Compound	Symmetry	Theory	Reaction energy for release of solid Cd [eV per Cd atom]
orthorhombic cesium cadmium telluride Cs2Cd3Te4	Ibam	r²SCAN+rVV10	1.04
tetragonal rubidium cadmium arsenide RbCdAs	P4/nmm	r²SCAN+rVV10	0.47